DFT results

* Ca2CdTeO6 (R3): r²SCAN effective mass of electrons 0.43 m_0